compound & symmetry & method & result \\
\hline
C17H12FNO3 & P21, No. 4 & r2SCAN+rVV10 & electron effective mass at 5° from the c axis 4.4 m_0; effective mass of conduction electrons along a direction inclined 5° to the reciprocal lattice vector a* 11 m_0; m_e*[010] 30 m_0 \\
Ag2FeInO4 & P-3m1 & r2SCAN+U & conduction-band effective mass parallel to the ab plane 0.49 m_0; m_e* along c 0.33 m_0 \\
CdZn2O3 & Cc & DFT-r2SCAN & conduction-band effective mass at 2° from the a axis 0.13 m_0; m_e*[010] 0.14 m_0; electron effective mass at 2° from c* 0.14 m_0 \\
stannite Cu2CoSnSe4 & - & DFT-r2SCAN & conduction-band effective mass parallel to the ab plane 0.62 m_0; m_e* along c 1.9 m_0 \\
Pb1 Se4 Sn2 Sr1 & P2/m, No. 10 & r2SCAN+rVV10 & m_e*[010] 0.10 m_0; electron effective mass along [101] 0.11 m_0; electron effective mass along [10−1] 0.61 m_0 \\
C8H10MnN12 & P-1 & r2SCAN+rVV10 & electron effective mass m_e* at 3° to [111] 1.2 m_0; conduction-band effective mass at 6° from the a axis 2.1 m_0; electron effective mass m_e* at 24° to [01−1] 11 m_0 \\
H3 O3 P1 & Pna21, No. 33 & r2SCAN+rVV10 & m_e* along c 1.4 m_0; m_e*[010] 3.3 m_0; m_e*[100] 11 m_0 \\
Se2 Sn1 Sr1 & P21/m, No. 11 & r2SCAN+rVV10 & m_e*[100] 0.15 m_0; m_e*[010] 0.27 m_0; m_e* along c 7.5 m_0 \\
C8H14CaCl2N6O4 & P-1, No. 2 & r2SCAN+rVV10 & electron effective mass m_e* (6° off the b-axis) 13 m_0; electron effective mass at 2° from the c axis 30 m_0 \\
F1 S1 Y1 & R-3m, No. 166 & DFT-r2SCAN & conduction-band effective mass parallel to the ab plane 0.64 m_0; m_e* along c 0.71 m_0 \\
Cl8 Co2 Cr1 Rb1 & R-3, No. 148 & r2SCAN+U+rVV10 & conduction-band effective mass parallel to the ab plane 19 m_0 \\
Ag1 Au1 Cl4 & C2/c, No. 15 & r2SCAN+rVV10 & conduction-band effective mass at 18° from the a axis 0.67 m_0; electron effective mass at 18° from c* 1.1 m_0; m_e*[010] 4.1 m_0 \\
ZnNiGe2O6 & C2/c & r2SCAN+U & electron effective mass at 3° from c* 0.30 m_0; conduction-band effective mass at 3° from the a axis 0.33 m_0; m_e*[010] 0.34 m_0 \\
Ho(CH3ON)2(HCO2)3 & C2, No. 5 & DFT-r2SCAN & m_e*[010] 3.4 m_0; electron effective mass at 9° from the c axis 20 m_0; effective mass of conduction electrons along a direction inclined 9° to the reciprocal lattice vector a* 43 m_0 \\
Ba2 Br6 Mn1 & P21/c, No. 14 & r2SCAN+U+rVV10 & m_e*[010] 1.5 m_0; conduction-band effective mass at 3° from the a axis 3.1 m_0; electron effective mass at 3° from c* 5.9 m_0 \\
CaAg5F8 & I-4 & DFT-r2SCAN & conduction-band effective mass parallel to the ab plane 7.8 m_0; m_e* along c 29 m_0 \\
C8H7IO2Ru & P-1 & r2SCAN+rVV10 & electron effective mass m_e* at 4° to [110] 0.95 m_0; electron effective mass m_e* at 2° to [1−10] 5.1 m_0 \\
Na(ClO2)F2 & Cmcm & DFT-r2SCAN & m_e*[100] 1.2 m_0; m_e* along c 21 m_0 \\
Al1 F5 Mg1 & Immm, No. 71 & DFT-r2SCAN & m_e*[100] 0.54 m_0; m_e*[010] 0.56 m_0; m_e* along c 0.60 m_0 \\
C12H14Br2N2Zn & C2/c, No. 15 & r2SCAN+rVV10 & m_e*[010] 1.6 m_0; electron effective mass at 18° from the c axis 6.7 m_0; effective mass of conduction electrons along a direction inclined 18° to the reciprocal lattice vector a* 12 m_0 \\
Be1 Cl4 Ga1 K1 & P21/m, No. 11 & r2SCAN+rVV10 & m_e*[010] 1.0 m_0; effective mass of conduction electrons along a direction inclined 6° to the reciprocal lattice vector a* 2.1 m_0; electron effective mass at 6° from the c axis 3.2 m_0 \\
Cr2 Ge2 O7 & C2/m, No. 12 & r2SCAN+U & m_e*[010] 1.2 m_0; electron effective mass m_e* at 23° to [101] 1.4 m_0; electron effective mass m_e* at 10° to [10−1] 38 m_0 \\
Ac1 Np1 O8 Pa2 & I-4m2, No. 119 & DFT-r2SCAN & conduction-band effective mass parallel to the ab plane 2.4 m_0; m_e* along c 4.0 m_0 \\
Al1 H5 Mg1 & C2221, No. 20 & DFT-r2SCAN & m_e* along c 0.20 m_0; m_e*[100] 1.1 m_0; m_e*[010] 2.7 m_0 \\